With HSE06 hybrid DFT, we obtain for an O vacancy with added H near the interface of amorphous La2O3 on amorphous SiO2 (0.5 Å into the amorphous La2O3 from interface 1) (remark: one site in one model; a metastable level; the passivant doesn't stay bonded at the defect; a nearby site is lower; a lower state of another sort isn't counted; includes a wider rearrangement of the stack; an unsure charge correction; this method missed its lab check) a transition level above valence band of amorphous La2O3 (+3/+2) of 1.67 eV.